Computed values

With DFT-r2SCAN, we obtain for Al diffusion along the Σ9 (114)[1-10] STGB in fcc Cu (remark: this method missed its lab check) an Em of the substitutional Al–Cu vacancy pair along [1-10] of 0.67 eV, an Em of the substitutional Al–Cu vacancy pair along [22-1] of 0.75 eV and an Em of the Al interstitial/interstitialcy along [1-10] of 0.54 eV.